{"formula": "1T-VTe2", "sg": "P-3m1", "case": "on the lattice of PtTe2", "xc": "LDA", "remark": "doubtful", "mean Fermi velocity [10⁵ m/s]": 2.495}